crystal, symmetry, theory, distance to the next valence band of its spin [eV]
trigonal Sr₃Mn₂Cu₂As₄, #164, r²SCAN, 0.00
trigonal NaLaNiH₆, #156, r²SCAN, 0.23
HgMnBr3, C2/m, r2SCAN+U+rVV10, 0.03
monoclinic AcAg₂O₄, #15, r²SCAN, 0.91